DFT results

crystal  system  method  remark  shift on doping of the fourth-lowest level into which the conduction band edge splits (minority spin) [eV]  spectral weight of the fourth-lowest level into which the conduction band edge splits (minority spin) [%]  shift on doping of the fifth-lowest level into which the conduction band edge splits (minority spin) [eV]  spectral weight of the fifth-lowest level into which the conduction band edge splits (minority spin) [%]
bismuth-doped 4H-SiC (P6_3mc) containing 3.0×10²¹ cm⁻³ of substitutional Bi_C (6.25% of that sublattice)  uncharged dopants in a regular array, each on a hexagonal site next to 4 silicon atoms, r2SCAN lattice as before doping, 3m symmetry at the dopant, SOC ignored  HSE06 on r²SCAN geometries  not checked against measurements; another form is close in energy, and other methods may prefer it; the conduction band edge is ill-defined  0.154  17  0.362  34